DFT results

At the r²SCAN+U level, Ti3O5 (space group Cc, No. 9) shows a ρ of 4.25 g/cm^3 and an E_compound − E_competing phases of -8 meV per atom. Experimentally, Ti3O5 (C2/m) has a density of 4.21 g/cm³ (298 K).